Computed values

## Al3GaO6 (Cm), Cd substitutional on Al (Cd_{Al}) (site 3 of 3), 1 out of 12
r2SCAN meta-GGA results
net spin moment of the cell: 1 μB
largest spin moment on one atom: 0.379 μB

## NbMo(100) slab (Cmmm), thickness t = 4.8 Å
AM05 results
work function: 3.2 eV

## WMoSSe3 (P3m1)
r²SCAN+D3(BJ) results
calculated widest gap near the Fermi level: 0.787 eV
calculated gap between filled and empty levels: 0.787 eV

## TaNb (Cmmm), (010) surface, 18.5 Å film
GGA-PBEsol results
density of states within about 0.2 eV of the Fermi level: 1.342 states/eV per atom